According to r²SCAN, Sm16AsS15 (P4/mmm) has a mass per unit volume of 6.70 g/cm3, an energy relative to competing phases of 2 meV per atom and a density of states at the Fermi level of 0.41 per eV per atom.
According to r²SCAN, AgBr (P-421m, No. 113) has a magnetization M of 0.00 μ_B/atom.
At the r²SCAN level, MgSc3Si (Amm2, No. 38) shows a mass per unit volume of 2.85 g/cm3, an energy relative to competing phases of 70 meV per atom, an energy of cohesion of 4.07 eV per atom and a density of states at the Fermi level of 0.63 per eV per atom.
According to r2SCAN+U, VSiF7 (C2/c, No. 15) has a ΔHf of -3.25 eV per atom.
At the r²SCAN level, half-Heusler IrZrSb shows a shear modulus of elasticity of 77 GPa and a Young modulus of 199 GPa.
At the HSE06 level, Tc3Sn3Sr2Ba4O18 (P4/mmm, No. 123) shows a ΔHf of -2.25 eV per atom.
According to r2SCAN+rVV10, MgAg2GeTe4 (I-42m, No. 121) has a mass per unit volume of 5.43 g/cm3, an energy relative to competing phases of 37 meV per atom and an energy of cohesion of 3.06 eV per atom.
At the HSE06 level, IrCo3Zn2S8 (R-3m, No. 166) shows a theoretical minimum direct band gap of 1.88 eV and a theoretical electronic band gap Eg with SOC included of 1.72 eV.
At the r²SCAN level, Ti7Ge (Fm-3m) shows a magnetization M of 0.00 μ_B/atom.
According to r2SCAN+rVV10, GaBi3Se6 (P21/m, No. 11) has a ΔHf of -0.48 eV per atom.
According to r²SCAN, Tc3Rh (P63/mmc) has a ΔHf of -0.18 eV per atom.
According to r²SCAN, Ir2OsHoB (P4/mmm, No. 123) has an average volume per atom of 14.6 Å³ per atom.
According to r²SCAN, Sc9B (R-3m, No. 166) has a ΔHf of -0.01 eV per atom.
According to r²SCAN, Cr3TiEuAs5 (Cm, No. 8) has an average volume per atom of 18.9 Å³ per atom.
Experiment gives SiC (phase not stated) a mean surface energy of 2.8 J/m² (ceramic). At the r2SCAN+rVV10 level, a (111)-oriented surface of 3C-SiC (remark: may be polar) shows a surface energy per unit area of 4.48 J/m².
According to r²SCAN, CuO (Cccm) has a bulk modulus B0 of 187 GPa.